First-principles data

Crystal	Space group	Theory	Result
Br6CdDyRb	P-31c	r2SCAN+rVV10 shifted to the HSE06 gap	refractive index in the long-wavelength limit 1.79; electronic contribution to the dielectric constant 3.19; RI at 589 nm 1.83; Δn (long-wavelength limit) 0.018; birefringence at a wavelength of 589 nm 0.023; constringence 28
SmCuW2O8	P-1	r²SCAN	electron band mass 4.50 m0
IrPd2Ti3	P4/mmm	r²SCAN	volume per atom 15.3 Å³/atom
Na3Cr2NpSe6	C2/m	r²SCAN	minimum Cr–Se interatomic distance 2.61 angstrom; minimum Na–Se interatomic distance 2.85 angstrom; minimum Np–Se interatomic distance 2.87 angstrom
GaRh5Zn4	P4/mmm	r²SCAN	σ_abs/V for a small spherical nanoparticle in water at λ = 400–700 nm 19 μm²/μm³; σ_abs/V for a small spherical nanoparticle in water at λ = 700–1350 nm 7.9 μm²/μm³
C5OTi6	C2/m	r²SCAN	single-crystal elastic constant C44 200 GPa; single-crystal elastic constant C55 200 GPa; single-crystal elastic constant C66 199 GPa; single-crystal elastic constant C15 2.8 GPa; single-crystal elastic constant C25 2.7 GPa; single-crystal elastic constant C35 2.3 GPa
BiTaTi2	P4/mmm	r²SCAN	formation energy per atom -0.12 eV/atom
Hf2In5Mg	Pbam	r²SCAN	Fermi-level density of states g(E_F) in the presence of SOC 0.35 per eV per atom
C26H32N10NiS2	P-1	r2SCAN+rVV10	splitting between the top valence band and the next same-spin band 0.28 eV; energy separation between the spin-up and spin-down valence-band maxima 0.22 eV
Au2Mg3PdY3	P-62m	r²SCAN	interband ε_2 at 3 eV 7.3; interband ε_2 at 5 eV 6.9
YFeGe	I4/mmm	r²SCAN	4d-projected electron count per Y site in the occupied bands 2.2; band center ε_4d − E_F of occupied Y states -2.03 eV; 3d-projected electron count per Fe site in the occupied bands 6.7; band center ε_3d − E_F of occupied Fe states -2.68 eV; 4s-projected electron count per Ge site in the occupied bands 1.4; band center ε_4s − E_F of occupied Ge states -8.93 eV
BaNiSrZn	R3m	r2SCAN+rVV10	⟨V_Bader⟩(Ba) 40.8 Å^3; ⟨V_Bader⟩(Sr) 38.1 Å^3; ⟨V_Bader⟩(Ni) 27.2 Å^3; ⟨V_Bader⟩(Zn) 24.7 Å^3